We ran r2SCAN+rVV10 on the reaction HfCl4 → HfCl3* + Cl* at a full inhibitor layer of (dimethylamino)trimethylsilane (bound by SiMe3(NMe2) + H* → SiC3H9* + C2H7N; 2.5 per nm²) on OH-terminated amorphous HfO2 (6.7 OH nm⁻²) (in-plane cell area 1.19 nm²) (remark: not checked against measurements; a higher saddle may lie on the way; from a constrained structure, not a true saddle; one patch of a glass that a learned potential made) and found that its transition-state energy (relative to the separated reactants) is -1.05 eV, its activation barrier (from the adsorbed state) is 0.22 eV and its shift of the transition-state energy by the inhibitor (inhibited less uninhibited surface, each at its best site) is 1.22 eV.
When the reaction O-H* + HfCl4 → O-HfCl3* + HCl at a full inhibitor layer of 3-hexyne (bound by hexyne + H* → C6H11*; 2.7 per nm²), less one molecule per cell, on OH-terminated amorphous TiO2 (4.1 OH nm⁻²) (in-plane cell area 1.46 nm²) is calculated with optB88-vdW//r2SCAN+rVV10 (remark: not checked against measurements; one patch of a glass that a learned potential made), the reaction energy (from the separated reactants to the adsorbed products) is -1.35 eV.